DFT results

crystal; space group; system; method; remark; result
clean Al(111); -; "surface Al atom (bonded to 6 Al, and to Cl and W of the adsorbate; 0.3 Å above the adsorbate-free surface's top heavy atom) beside the adsorbed product of the step WCl5 → WCl4* + Cl*, adsorbed at an areal density of 0.91/nm²"; r2SCAN on r2SCAN+rVV10 geometries; the product may have lower forms; "ground-state Bader charge of Al 0.83 e; q_Bader(Al) with the core hole (hole charge included) -0.41 e"
wet-etch step in which HF2⁻(aq) cleaves the Si-Si bond of SiH3-SiH3 (cluster model of Si); -; 4 extra explicit H2O, [etchant] = 1 M, associative pathway; ωB97M-V/SMD//B3LYP-D4; this method missed its lab check; "electronic energy of the reactant complex relative to the isolated reactants -14.4 kJ mol⁻¹; TS1 electronic energy relative to the free reactants (Si-F bond forms) 16.1 kJ mol⁻¹; electronic energy of INT1 (adduct) relative to the isolated reactants 13.7 kJ mol⁻¹; INT2 electronic energy relative to infinitely separated reactants (bond broken, new substituent on the central atom) 48.9 kJ mol⁻¹; ΔE‡ of TS3 for 2 H transfers, measured from the separated reactants 58.6 kJ mol⁻¹; electronic energy of the post-reactive complex measured from the reactants at infinite separation -122.9 kJ mol⁻¹"
α-Al2O3; R-3c; Hf–Ge complex (Hf_Al–Ge_Al), charge -1, spin 1/2, about C3 symmetry, nucleus: Al with 6 O at 1.86 to 1.99 Å, 3.33 Å from the atom with the most spin; DD-PBE0 on HSE06 geometries; -; "²⁷Al quadrupolar coupling constant 2.54 MHz; integrated spin magnetization in the atom's Voronoi volume 0.010 electrons"
Si; -; O–Au complex (O_i–Au_Si), lowest formation energy configuration for each q; HSE06; -; "charge-state transition level (0/-) referenced to the VBM 0.72 eV; pressure coefficient of the (0/-1) transition level relative to the valence band maximum -3 meV/GPa; pressure derivative of the (0/-1) level depth below the conduction-band minimum -15 meV/GPa"